First-principles data

Formula  Space group  Case  Functional  Remark  Result  expt.
hexagonal CdTe  -  In-on-Cd substitution, 1 of 18 replaced  GGA-PBE  doubtful  net spin moment of the cell 0.243 μB; largest spin moment on one atom 0.048 μB  -
SbPbAsO6  P312  (11-20) surface, 7.8 Å film  r²SCAN  -  electron affinity 4.40 eV  -
Heusler MnNi2Sb  Fm-3m  (110) surface, 6.3 Å film  r²SCAN+rVV10  -  magnetic moment 1.17 μB per atom  -
trigonal WMoC  P3m1, #156  neutral interstitial W, supercell of 27 atoms  GGA-PBEsol  -  density of states within about 0.4 eV of the Fermi level 0.489 states/eV per atom  -
rhombohedral Ga$_{3}$Al$_{2}$P$_{2}$As$_{3}$  R3m, #160  -  GGA-PBE  -  lattice constant a 3.993 Å; lattice constant c 48.89 Å; density 4.057 g/cm³; mean distance to the nearest neighbour 2.430 Å; shortest distance between two atoms 2.392 Å  -
InAl4Sb5  Imm2  -  vdW-DF-cx  -  electron effective mass 0.06 electron masses  -
epsilon-TaN  P-62m, #189  neutral N monovacancy, in the tantalum-rich limit, using a cell of 36 atoms  MACE-MPA-0 (machine-learned potential)  -  formation energy 0.18 eV  -
face-centered cubic Pd  -  (001) surface, film 11.6 angstroms in thickness  BLYP  -  density of states within about 0.2 eV of the Fermi level 2.074 states/eV per atom  -
tetragonal WMoO$_{6}$  P4cc, #103  -  GGA-PBEsol  -  formation energy -2.11 eV per atom  -
monoclinic Au$_{5}$CuSn$_{6}$  C2/m, #12  (100) surface, film 19.8 angstroms in thickness  GGA-PBEsol  -  computed band gap 0.00 eV  -
trigonal Al$_{2}$CS  P3m1, #156  (11-20) surface, film 6.9 angstroms in thickness  MACE-MPA-0+D3(BJ) (machine-learned potential)  -  surface energy 1.39 J/m²  -
AuCuSn8  C222  -  WC  -  density of states within about 0.2 eV of the Fermi level 0.447 states/eV per atom  -
trigonal Al$_{3}$P$_{2}$As  P3m1, #156  (11-20) surface, film 5.9 angstroms in thickness  HSE06@PBE  -  ionization energy 5.94 eV  -
orthorhombic CdZnO$_{2}$  Pmm2, #25  neutral Zn monovacancy, biaxially strained by +1% in the (100) plane (ordered-cell indices), supercell of 32 atoms, chemical potentials of the pure elements  GGA-PBEsol  doubtful: it includes the strain energy of another functional's geometry  formation energy 5.37 eV  -
monoclinic In$_{2}$GaAl$_{2}$P$_{5}$  Cm, #8  Sb-on-P substitution (site 3 of 5), 1 of 15 replaced  MACE-MPA-0 (machine-learned potential)  -  substitution energy 0.63 eV  -
orthorhombic MnCoNi$_{2}$  Pmmm, #47  (110) surface, film 5.9 angstroms in thickness  DFT-LDA  not the ground state  surface energy 2.69 J/m²  -
hexagonal AlInO$_{3}$  P6$_{3}$/mmc, #194  (10-10) surface, film 11.3 angstroms in thickness  GGA-PBE  doubtful: it includes the strain energy of another functional's geometry  surface energy 0.89 J/m²  -
rhombohedral B$_{12}$AsP  R3m, #160  -  GGA-PBEsol  -  density 3.129 g/cm³; mean distance to the nearest neighbour 1.772 Å; lattice constant a 6.051 Å; lattice constant c 11.83 Å; mean distance from P to its 3 nearest neighbours 1.927 Å; mean distance from As to its 3 nearest neighbours 1.979 Å  -
InS  P63/mmc  sheet, 1 layer  DFT-LDA  -  ionization energy 6.57 eV  -
Li4SO  P4/mmm  -  MACE-MPA-0 (machine-learned potential)  doubtful: the cell and its end members may not have kept one structure  energy of mixing from Li2O and Li2S in the Fm-3m structure 134.9 meV/atom  -
Sn2SeTe  R-3m  -  GGA-PBEsol  doubtful: the k-points may have missed a band edge, or a crossing of bands  computed gap between filled and empty levels 0.084 eV  -
monoclinic CsRbTeSe$_{4}$  Cm, #8  neutral Te-on-Se antisite defect (site 1 of 2), supercell of 28 atoms  HSE06@PBE  -  computed widest gap near the Fermi level 1.650 eV; computed gap between filled and empty levels 1.650 eV  -
Ag4Al3In  P-6m2  -  PET-OMAD-S (machine-learned potential)  -  bulk modulus 90 GPa  -
fcc Ir  Fm-3m  neutral Ir vacancy, 36-atom cell, from the pure elements  PET-MAD-S 1.6 (machine-learned potential)  -  formation energy 1.64 eV  Ir (Fm-3m): vacancy formation energy 1.97 eV
HfSnO4  Cmmm  (100) surface, 10.1 Å film  GGA-PBE  -  ionization energy 7.28 eV  -
theta-Al2O3  C2/m  (001) surface, 5.5 Å film  GGA-PBE  -  electron affinity 3.57 eV  Al2O3 (amorphous): electron affinity 3 eV
HfSiTe  -  I-on-Te substitution in a sheet, in-plane ε$_{xx}$ = ε$_{yy}$ = +0.5%, 1/8 substitution  rev-vdW-DF2  doubtful  work function 4.64 eV  -
monoclinic SiGe$_{2}$N$_{4}$  P2$_{1}$/m, #11  (010) surface, film 4.5 angstroms in thickness  GGA-PBEsol  -  surface energy 2.48 J/m²  -
2H-MoS2  P63/mmc  -  PBE0  -  computed widest gap near the Fermi level 2.073 eV; computed gap between filled and empty levels 2.073 eV  -
wurtzite AlN  -  (10-10) surface, film 5.4 angstroms in thickness  HSEsol  -  electron affinity 2.88 eV  AlN (wurtzite, P63mc): electron affinity 1.9 eV (298 K)
rutile HfO$_{2}$  P4$_{2}$/mnm, #136  (001) surface, film 6.4 angstroms in thickness  GGA-PBE  -  electron affinity 2.10 eV  HfO2 (phase not stated): electron affinity 2.7 eV
monoclinic MgZn$_{4}$Se$_{3}$Te$_{2}$  Cm, #8  -  r²SCAN+D4  -  computed widest gap near the Fermi level 1.815 eV; computed gap between filled and empty levels 1.815 eV  -